First-principles data

* ZrF4(-111) in the β phase, reaction Zr* + F* + SiCl4(g) → ZrCl* + SiFCl3(g) at a top Zr atom (originally bonded to 6 F), A = 1.80 nm² per surface cell: ωB97M-V//r2SCAN+rVV10 (remark: not checked against measurements) reaction energy of the ligand's uptake -0.23 eV